Task: estimate the scalar-relativistic r²SCAN result for an isolated pair of neutral F and Tc atoms (lowest electronic state found, the interaction energy over the bare nuclei's repulsion) (remark: not checked against measurements).
Answer: Coulomb screening factor for atoms 0.5 Å apart 0.0699, Coulomb screening factor for atoms 0.6 Å apart 0.0457 and Coulomb screening factor for atoms 0.7 Å apart 0.0291

Task: estimate the scalar-relativistic r²SCAN result for an isolated pair of neutral V and Ru atoms (lowest electronic state found, the interaction energy over the bare nuclei's repulsion) (remark: not checked against measurements; r2SCAN's free V atom has a configuration that isn't the lowest in CCSD(T)).
Answer: Coulomb screening factor for atoms 1.5 Å apart 6.46e-05, Coulomb screening factor for atoms 1.6 Å apart -0.000231 and Coulomb screening factor for atoms 1.8 Å apart -0.000462

Task: estimate the scalar-relativistic r²SCAN result for a pair of neutral C and Os atoms in vacuum (interaction energy as a fraction of the bare internuclear repulsion, lowest state identified) (remark: not checked against measurements).
Answer: Coulomb screening factor for atoms 0.5 Å apart 0.0526, Coulomb screening factor for atoms 0.6 Å apart 0.0349 and Coulomb screening factor for atoms 0.7 Å apart 0.0231

Task: estimate the scalar-relativistic r²SCAN result for a pair of neutral V and Kr atoms in vacuum (interaction energy as a fraction of the bare internuclear repulsion, lowest state identified) (remark: not checked against measurements).
Answer: Coulomb screening factor for atoms 0.6 Å apart 0.0404, Coulomb screening factor for atoms 0.7 Å apart 0.0289 and Coulomb screening factor for atoms 0.8 Å apart 0.0208

Q: What does scalar-relativistic r²SCAN give for a pair of neutral Zn and Ag atoms in vacuum (interaction energy as a fraction of the bare internuclear repulsion, lowest state identified) (remark: not checked against measurements)?
A: The Coulomb screening factor for atoms 1.3 Å apart is 0.00254, the Coulomb screening factor for atoms 1.4 Å apart is 0.00172, the Coulomb screening factor for atoms 1.5 Å apart is 0.00114, the Coulomb screening factor for atoms 1.6 Å apart is 0.000745, the Coulomb screening factor for atoms 1.8 Å apart is 0.000278 and the Coulomb screening factor for atoms 2 Å apart is 5.82e-05.

Task: estimate the scalar-relativistic r²SCAN result for a pair of neutral As and Pt atoms in vacuum (interaction energy as a fraction of the bare internuclear repulsion, lowest state identified) (remark: not checked against measurements).
Answer: Coulomb screening factor for atoms 0.8 Å apart 0.0115, Coulomb screening factor for atoms 0.9 Å apart 0.00794 and Coulomb screening factor for atoms 1 Å apart 0.00549

Q: What does scalar-relativistic r²SCAN give for a pair of neutral Cl and Ba atoms in vacuum (interaction energy as a fraction of the bare internuclear repulsion, lowest state identified) (remark: not checked against measurements)?
A: The Coulomb screening factor for atoms 1.2 Å apart is 0.00720, the Coulomb screening factor for atoms 1.3 Å apart is 0.00531, the Coulomb screening factor for atoms 1.4 Å apart is 0.00386, the Coulomb screening factor for atoms 1.5 Å apart is 0.00276, the Coulomb screening factor for atoms 1.6 Å apart is 0.00188 and the Coulomb screening factor for atoms 1.8 Å apart is 0.000673.

Task: estimate the scalar-relativistic r²SCAN result for a single gas-phase pair of neutral Tc atoms (interaction energy as a fraction of the bare internuclear repulsion, lowest state identified) (remark: not checked against measurements; r2SCAN's free Tc atom has a configuration that isn't the lowest in CCSD(T)).
Answer: Coulomb screening factor for atoms 1.6 Å apart 0.000116, Coulomb screening factor for atoms 1.8 Å apart -0.000171 and Coulomb screening factor for atoms 2 Å apart -0.000219

Q: What does scalar-relativistic r²SCAN give for a pair of neutral H and Sc atoms in vacuum (interaction energy as a fraction of the bare internuclear repulsion, lowest state identified) (remark: not checked against measurements)?
A: The Coulomb screening factor for atoms 0.05 Å apart is 0.712, the Coulomb screening factor for atoms 0.07 Å apart is 0.638, the Coulomb screening factor for atoms 0.1 Å apart is 0.544, the Coulomb screening factor for atoms 0.125 Å apart is 0.482, the Coulomb screening factor for atoms 0.15 Å apart is 0.433 and the Coulomb screening factor for atoms 0.2 Å apart is 0.358.

Q: What does scalar-relativistic r²SCAN give for a pair of neutral N and Hg atoms in vacuum (interaction energy as a fraction of the bare internuclear repulsion, lowest state identified) (remark: not checked against measurements)?
A: The Coulomb screening factor for atoms 0.2 Å apart is 0.218, the Coulomb screening factor for atoms 0.25 Å apart is 0.169, the Coulomb screening factor for atoms 0.3 Å apart is 0.132, the Coulomb screening factor for atoms 0.35 Å apart is 0.104, the Coulomb screening factor for atoms 0.4 Å apart is 0.0827 and the Coulomb screening factor for atoms 0.45 Å apart is 0.0670.

Task: estimate the scalar-relativistic r²SCAN result for an isolated pair of neutral Te and Xe atoms (lowest electronic state found, the interaction energy over the bare nuclei's repulsion) (remark: not checked against measurements).
Answer: Coulomb screening factor for atoms 0.8 Å apart 0.0159, Coulomb screening factor for atoms 0.9 Å apart 0.0115, Coulomb screening factor for atoms 1 Å apart 0.00830, Coulomb screening factor for atoms 1.1 Å apart 0.00609, Coulomb screening factor for atoms 1.2 Å apart 0.00455 and Coulomb screening factor for atoms 1.3 Å apart 0.00345

Q: What does scalar-relativistic r²SCAN give for a pair of neutral Ca and Se atoms in vacuum (interaction energy as a fraction of the bare internuclear repulsion, lowest state identified) (remark: not checked against measurements)?
A: The Coulomb screening factor for atoms 2 Å apart is -0.000350 and the Coulomb screening factor for atoms 2.2 Å apart is -0.000741.

Task: estimate the scalar-relativistic r²SCAN result for an isolated pair of neutral Ne and Sc atoms (lowest electronic state found, the interaction energy over the bare nuclei's repulsion) (remark: not checked against measurements).
Answer: Coulomb screening factor for atoms 1.5 Å apart 0.00274, Coulomb screening factor for atoms 1.6 Å apart 0.00185, Coulomb screening factor for atoms 1.8 Å apart 0.000869, Coulomb screening factor for atoms 2 Å apart 0.000464, Coulomb screening factor for atoms 2.2 Å apart 0.000298 and Coulomb screening factor for atoms 2.4 Å apart 0.000198

Task: estimate the scalar-relativistic r²SCAN result for a pair of neutral Cl and Au atoms in vacuum (interaction energy as a fraction of the bare internuclear repulsion, lowest state identified) (remark: not checked against measurements).
Answer: Coulomb screening factor for atoms 1.3 Å apart 0.00225, Coulomb screening factor for atoms 1.4 Å apart 0.00145, Coulomb screening factor for atoms 1.5 Å apart 0.000868, Coulomb screening factor for atoms 1.6 Å apart 0.000449, Coulomb screening factor for atoms 1.8 Å apart -5.09e-05 and Coulomb screening factor for atoms 2 Å apart -0.000274

Task: estimate the scalar-relativistic r²SCAN result for a pair of neutral Ni and Br atoms in vacuum (interaction energy as a fraction of the bare internuclear repulsion, lowest state identified) (remark: not checked against measurements).
Answer: Coulomb screening factor for atoms 0.25 Å apart 0.177, Coulomb screening factor for atoms 0.3 Å apart 0.141, Coulomb screening factor for atoms 0.35 Å apart 0.109, Coulomb screening factor for atoms 0.4 Å apart 0.0849, Coulomb screening factor for atoms 0.45 Å apart 0.0680 and Coulomb screening factor for atoms 0.5 Å apart 0.0554

Q: What does scalar-relativistic r²SCAN give for an isolated pair of neutral F and Te atoms (lowest electronic state found, the interaction energy over the bare nuclei's repulsion) (remark: not checked against measurements)?
A: The Coulomb screening factor for atoms 0.5 Å apart is 0.0686, the Coulomb screening factor for atoms 0.6 Å apart is 0.0465, the Coulomb screening factor for atoms 0.7 Å apart is 0.0326, the Coulomb screening factor for atoms 0.8 Å apart is 0.0235, the Coulomb screening factor for atoms 0.9 Å apart is 0.0166 and the Coulomb screening factor for atoms 1 Å apart is 0.0111.

Task: estimate the scalar-relativistic r²SCAN result for an isolated pair of neutral Ti and Zr atoms (lowest electronic state found, the interaction energy over the bare nuclei's repulsion) (remark: not checked against measurements; r2SCAN's free Ti atom has a configuration that isn't the lowest in CCSD(T); r2SCAN's free Zr atom has a configuration that isn't the lowest in CCSD(T)).
Answer: Coulomb screening factor for atoms 0.9 Å apart 0.0132, Coulomb screening factor for atoms 1 Å apart 0.00913, Coulomb screening factor for atoms 1.1 Å apart 0.00622, Coulomb screening factor for atoms 1.2 Å apart 0.00416, Coulomb screening factor for atoms 1.3 Å apart 0.00268 and Coulomb screening factor for atoms 1.4 Å apart 0.00163

Q: What does scalar-relativistic r²SCAN give for a pair of neutral S and Re atoms in vacuum (interaction energy as a fraction of the bare internuclear repulsion, lowest state identified) (remark: not checked against measurements)?
A: The Coulomb screening factor for atoms 0.6 Å apart is 0.0316, the Coulomb screening factor for atoms 0.7 Å apart is 0.0217, the Coulomb screening factor for atoms 0.8 Å apart is 0.0152 and the Coulomb screening factor for atoms 0.9 Å apart is 0.0105.

Task: estimate the scalar-relativistic r²SCAN result for a pair of neutral Ni and Pb atoms in vacuum (interaction energy as a fraction of the bare internuclear repulsion, lowest state identified) (remark: not checked against measurements).
Answer: Coulomb screening factor for atoms 0.8 Å apart 0.0119 and Coulomb screening factor for atoms 0.9 Å apart 0.00827

Task: estimate the scalar-relativistic r²SCAN result for a pair of neutral V and In atoms in vacuum (interaction energy as a fraction of the bare internuclear repulsion, lowest state identified) (remark: not checked against measurements).
Answer: Coulomb screening factor for atoms 0.6 Å apart 0.0383, Coulomb screening factor for atoms 0.7 Å apart 0.0254, Coulomb screening factor for atoms 0.8 Å apart 0.0175 and Coulomb screening factor for atoms 0.9 Å apart 0.0125

Q: What does scalar-relativistic r²SCAN give for an isolated pair of neutral Ca and Au atoms (lowest electronic state found, the interaction energy over the bare nuclei's repulsion) (remark: not checked against measurements)?
A: The Coulomb screening factor for atoms 1.3 Å apart is 0.00234, the Coulomb screening factor for atoms 1.4 Å apart is 0.00161, the Coulomb screening factor for atoms 1.5 Å apart is 0.00109, the Coulomb screening factor for atoms 1.6 Å apart is 0.000711, the Coulomb screening factor for atoms 1.8 Å apart is 0.000223 and the Coulomb screening factor for atoms 2 Å apart is -5.09e-05.

Task: estimate the scalar-relativistic r²SCAN result for a pair of neutral C and K atoms in vacuum (interaction energy as a fraction of the bare internuclear repulsion, lowest state identified) (remark: not checked against measurements).
Answer: Coulomb screening factor for atoms 0.35 Å apart 0.169, Coulomb screening factor for atoms 0.4 Å apart 0.139, Coulomb screening factor for atoms 0.45 Å apart 0.117, Coulomb screening factor for atoms 0.5 Å apart 0.0999, Coulomb screening factor for atoms 0.6 Å apart 0.0743 and Coulomb screening factor for atoms 0.7 Å apart 0.0524

Q: What does scalar-relativistic r²SCAN give for an isolated pair of neutral Li and Se atoms (lowest electronic state found, the interaction energy over the bare nuclei's repulsion) (remark: not checked against measurements)?
A: The Coulomb screening factor for atoms 0.8 Å apart is 0.0287, the Coulomb screening factor for atoms 0.9 Å apart is 0.0210, the Coulomb screening factor for atoms 1 Å apart is 0.0158, the Coulomb screening factor for atoms 1.1 Å apart is 0.0117, the Coulomb screening factor for atoms 1.2 Å apart is 0.00837 and the Coulomb screening factor for atoms 1.3 Å apart is 0.00560.

Task: estimate the scalar-relativistic r²SCAN result for an isolated pair of neutral S and Tl atoms (lowest electronic state found, the interaction energy over the bare nuclei's repulsion) (remark: not checked against measurements).
Answer: Coulomb screening factor for atoms 0.3 Å apart 0.123, Coulomb screening factor for atoms 0.35 Å apart 0.0965, Coulomb screening factor for atoms 0.4 Å apart 0.0768, Coulomb screening factor for atoms 0.45 Å apart 0.0615, Coulomb screening factor for atoms 0.5 Å apart 0.0497 and Coulomb screening factor for atoms 0.6 Å apart 0.0338

Task: estimate the scalar-relativistic r²SCAN result for a pair of neutral Kr and Zr atoms in vacuum (interaction energy as a fraction of the bare internuclear repulsion, lowest state identified) (remark: not checked against measurements; r2SCAN's free Zr atom has a configuration that isn't the lowest in CCSD(T)).
Answer: Coulomb screening factor for atoms 1.6 Å apart 0.00160, Coulomb screening factor for atoms 1.8 Å apart 0.000872, Coulomb screening factor for atoms 2 Å apart 0.000460, Coulomb screening factor for atoms 2.2 Å apart 0.000234, Coulomb screening factor for atoms 2.4 Å apart 0.000107 and Coulomb screening factor for atoms 2.6 Å apart 4.41e-05

Task: estimate the scalar-relativistic r²SCAN result for a pair of neutral Rb and In atoms in vacuum (interaction energy as a fraction of the bare internuclear repulsion, lowest state identified) (remark: not checked against measurements).
Answer: Coulomb screening factor for atoms 1.3 Å apart 0.00331, Coulomb screening factor for atoms 1.4 Å apart 0.00248, Coulomb screening factor for atoms 1.5 Å apart 0.00186, Coulomb screening factor for atoms 1.6 Å apart 0.00140, Coulomb screening factor for atoms 1.8 Å apart 0.000795 and Coulomb screening factor for atoms 2 Å apart 0.000449

Q: What does scalar-relativistic r²SCAN give for a pair of neutral Cl and Ag atoms in vacuum (interaction energy as a fraction of the bare internuclear repulsion, lowest state identified) (remark: not checked against measurements)?
A: The Coulomb screening factor for atoms 2 Å apart is -0.000449.

Q: What does scalar-relativistic r²SCAN give for a pair of neutral Be and C atoms in vacuum (interaction energy as a fraction of the bare internuclear repulsion, lowest state identified) (remark: not checked against measurements)?
A: The Coulomb screening factor for atoms 1.2 Å apart is 0.00323, the Coulomb screening factor for atoms 1.3 Å apart is -0.00339 and the Coulomb screening factor for atoms 1.4 Å apart is -0.00797.

Task: estimate the scalar-relativistic r²SCAN result for a pair of neutral P and Zr atoms in vacuum (interaction energy as a fraction of the bare internuclear repulsion, lowest state identified) (remark: not checked against measurements; r2SCAN's free Zr atom has a configuration that isn't the lowest in CCSD(T)).
Answer: Coulomb screening factor for atoms 0.9 Å apart 0.0182, Coulomb screening factor for atoms 1 Å apart 0.0131, Coulomb screening factor for atoms 1.1 Å apart 0.00922, Coulomb screening factor for atoms 1.2 Å apart 0.00640, Coulomb screening factor for atoms 1.3 Å apart 0.00443 and Coulomb screening factor for atoms 1.4 Å apart 0.00296

Task: estimate the scalar-relativistic r²SCAN result for a pair of neutral C and O atoms in vacuum (interaction energy as a fraction of the bare internuclear repulsion, lowest state identified) (remark: not checked against measurements).
Answer: Coulomb screening factor for atoms 0.05 Å apart 0.722, Coulomb screening factor for atoms 0.07 Å apart 0.648, Coulomb screening factor for atoms 0.1 Å apart 0.556, Coulomb screening factor for atoms 0.125 Å apart 0.491, Coulomb screening factor for atoms 0.15 Å apart 0.433 and Coulomb screening factor for atoms 0.2 Å apart 0.338

Q: What does scalar-relativistic r²SCAN give for a pair of neutral Y and Bi atoms in vacuum (interaction energy as a fraction of the bare internuclear repulsion, lowest state identified) (remark: not checked against measurements; lacks spin-orbit coupling, which matters here)?
A: The Coulomb screening factor for atoms 1.8 Å apart is 0.000525, the Coulomb screening factor for atoms 2 Å apart is 0.000216, the Coulomb screening factor for atoms 2.2 Å apart is 3.28e-05, the Coulomb screening factor for atoms 2.4 Å apart is -6.75e-05 and the Coulomb screening factor for atoms 2.6 Å apart is -0.000111.

Q: What does scalar-relativistic r²SCAN give for an isolated pair of neutral Mg and Br atoms (lowest electronic state found, the interaction energy over the bare nuclei's repulsion) (remark: not checked against measurements; the basis may hold a barely bound electron too tightly)?
A: The Coulomb screening factor for atoms 0.6 Å apart is 0.0503.